Within LAK on r2SCAN geometries, an O atom (bonded to 2 In and 2 Zn at 2.01 to 2.25 Å) in low-density a-InGaZnO4 (ρ = 5.24 g/cm³) (defect-free, quenched sample 1) (remark: such values missed their lab check; a learned potential made the glass) is found to have a ¹⁷O quadrupolar coupling constant C_Q of -2.99 MHz.